- In-doped antipolar orthorhombic Pbca HfO2 with 6.25% In on the cation sites and 1.56% charge-compensating O vacancies on the O sites, lattice-matched to the polar phase's (111) plane under -2% biaxial strain, own minimum-energy orientation, cation disorder from a single Hf30In2O63 SQS: r²SCAN+rVV10 mean Bader charge on In atoms 2.02 e, mean Bader charge on Hf atoms 2.72 e, mean Bader charge on O atoms -1.36 e